Calculated properties

[v2-sregTM] Ni2AuIn [Fm-3m]: near-Fermi-level density of states (DOS, window half-width ≈ 0.4 eV) = 0.628 states/eV per atom
[DFT-r2SCAN] CuRh2Sc4Zn [#166], neutral Zn vacancy, 32-atom cell, chemical potentials of the pure elements: energy of formation = 0.96 eV
[DFT-HSE06] FeRhTa4(101) surface [#124], 7.8 Å slab: near-Fermi-level density of states (DOS, window half-width ≈ 0.2 eV) = 0.715 states/eV per atom
[HSE12] CoNiSi [Pnma], Pd substituting for Si, 1 in 8: near-Fermi-level density of states (DOS, window half-width ≈ 0.4 eV) = 0.241 states/eV per atom, spin polarization around the Fermi energy = -3.49 %, net spin magnetisation per cell = 13.13 Bohr magnetons, max. atomic spin moment m_s = 1.758 Bohr magnetons